Calculated properties

We ran r2SCAN+rVV10 on Na2MoO2F4·H2O (space group P212121) and found that its nearest neighbours (O–H) is 0.97 Å, its nearest neighbours (Mo–O) is 1.70 Å, its nearest neighbours (Mo–F) is 1.92 Å and its nearest neighbours (Na–F) is 2.22 Å.
When Ag2IrO4 (space group C2/m) is calculated with DFT (r2SCAN), the field gradient Vzz (Ag) is -10.5 ×10²¹ V/m² and the field gradient's asymmetry (Ag) is 0.28.
We ran DFT (r2SCAN) on BaAuAl3 (space group Cmcm) and found that its volume is 22.9 Å³/atom.
We ran DFT (r2SCAN) on Ba3Sr6Mg (space group P21/m) and found that its states at the Fermi level is 0.71 per eV per atom.
When Sc2NS (space group R-3m) is calculated with DFT (r2SCAN), the nearest neighbours (Sc–N) is 2.28 Å and the nearest neighbours (Sc–S) is 2.60 Å.
We ran DFT (r2SCAN) on La8Ir3PtAu4 (space group R-3m) and found that its unscreened plasma energy of free electrons is 3.44 eV, its least unscreened plasma energy over polarisations is 3.25 eV, its lowest plasmon is 11.18 eV, its plasmonic quality −ε1/ε2 at 633 nm is 0.86, its sunlight absorbed by an opaque piece is 44 % and its daylight through a 10 nm film is 45 %.
When NaSr2AlAs3 (space group C2/m) is calculated with r2SCAN+rVV10, the hole mass (along b) is 0.26 m_e, the hole mass (along a) is 0.53 m_e and the hole mass (normal to the ab plane) is 30 m_e.
We ran DFT (r2SCAN) on LaSc3(BO3)4 (space group C2/c) and found that its nearest neighbours (B–O) is 1.37 Å, its nearest neighbours (Sc–O) is 2.04 Å and its nearest neighbours (La–O) is 2.46 Å.
We ran DFT (r2SCAN) on ScRh4B4 (space group P42/nmc) and found that its interband ε2 (0.5 eV) is 46, its interband ε2 (0.75 eV) is 40, its interband ε2 (1 eV) is 25, its interband ε2 (1.25 eV) is 29, its interband ε2 (1.5 eV) is 26 and its interband ε2 (2 eV) is 20.
We ran DFT (r2SCAN) on La3CuGe2 (space group Pnma) and found that its net magnetic moment is 0.31 μB/atom.
We ran DFT (r2SCAN) on Hf2SnC MAX phase (remark: metallic, and in good metals electrons carry most of the heat) and found that its electronic thermal conductivity by Wiedemann Franz at 300 K is 47 W/(m K), its bulk over shear modulus is 1.58, its longitudinal sound speed is 4.83 km/s, its transverse sound speed is 2.83 km/s, its mean sound speed is 3.14 km/s, its Debye temperature is 361 K and its minimum lattice thermal conductivity is 0.87 W/(m K).
We ran r2SCAN + spin-orbit coupling on C19H18O3 (space group P-1) and found that its r2SCAN gap with the coupling is 3.26 eV.